When the (10-10) surface of hcp Ru [P63/mmc] (9.3 Å film) is calculated with MACE-MPA-0 (machine-learned potential), the surface energy per unit area is 2.86 J m⁻².